First-principles data

[r2SCAN] Ag6Al2Si2O9 (P1, No. 1): signed distance to the hull of all other phases (positive above) = 55 meV atom⁻¹
[PBEsol] CuP2O6 (C2/c, No. 15): calculated density = 3.29 g/cm^3
[r2SCAN] CaEu3Ni4 (Pmm2): volume per atom = 22.4 Å^3/atom
[r2SCAN] beta-ReCl4 (P2/c): volume per atom = 26.1 Å^3/atom
[r2SCAN+U] Na2MnCl4 (Pbam): calculated density = 2.55 g/cm^3, signed distance to the hull of all other phases (positive above) = 6 meV atom⁻¹; vs experiment: density = 2.53 g/cm³ (Sr2PbO4 type, single crystal, flotation in toluene)
[r2SCAN] OsSbTe (P21/c, No. 14): calculated density = 10.76 g/cm^3, atomisation energy per atom = 4.45 eV/atom; vs experiment: density = 10.96 g/cm³ (arsenopyrite type, 298 K, X-ray density)
[a learned potential, quasi-harmonic to first order, on a structure that the potential relaxed and DFT didn't] BeFe2(TeO3)4 (I-42d, No. 122): coefficient of linear thermal expansion parallel to c at room temperature (machine learning force field) = 8.5 ppm/K
[r2SCAN] BeTiN2 (P-3m1, No. 164): volume per atom = 8.8 Å^3/atom